Computed values

r2SCAN+rVV10 run on unpassivated germanium (100) in the p(2×2) tilted-dimer structure, C atom (bonded to 3 H and C; one of 2 alike) of intact adsorbed acetone, coverage 0.78 per nm² finished: C-H bond length (min) = 1.09 Å, longest C-H bond distance = 1.10 Å, internuclear distance of the carbon-carbon bond = 1.51 Å, vertical distance above the highest heavy atom of the adsorbate-free surface = 2.2 Å
r2SCAN+rVV10 run on amorphous HfO2 with a surface OH density of 6.7 nm⁻², C atom (bonded to 3 H and C; one of 3 alike) of intact adsorbed tBuOH, coverage 0.84 per nm² (remark: one small patch, and a learned potential made the glass) finished: C-H bond length (min) = 1.09 Å, longest C-H bond distance = 1.10 Å, internuclear distance of the carbon-carbon bond = 1.52 Å, vertical distance above the highest heavy atom of the adsorbate-free surface = -0.5 Å